Calculated properties

crystal  space group  case  theory  computed least direct gap [eV]  lab value
AsK3S11Ta2  No. 9  r2SCAN-optimized structure  PBE0  3.57  optical gap = 2.21 eV (powder, electronic absorption spectroscopy)
orthorhombic tritantalum pentanitride  -  -  HSE  2.49  -
FO5PbSeV  No. 61  -  r2SCANh  3.86  -
wurtzite CdSe  P63mc  -  HSE  1.52  band gap = 1.74 eV (hexagonal)